| Crystal | Space group | Functional | Remark | ω$_{max}$(Γ) [cm^-1] |
|---|---|---|---|---|
| Ni4 Si5 V1 | P3m1, #156 | MACE-MPA-0 (machine-learned potential) | without LO-TO splitting | 332 |